Crystal & Space group & Functional & Remark & Average volume per atom [Å^3/atom] \\
\hline
Ga₅Al₃N₃Sb₅ & #156 & SevenNet-0 (machine-learned potential) & doubtful: it relaxed to a cell whose proportions differ from the given one's by over 8% & 22 \\
ZrSn₃O₈ & #148 & PET-OMAD-S (machine-learned potential) & - & 11 \\
ordered PbTe₀.₅Se₀.₅ & #123 & r2SCAN & - & 32 \\
In₂GaAlSb₄ & #25 & PET-OMat-S (machine-learned potential) & - & 33 \\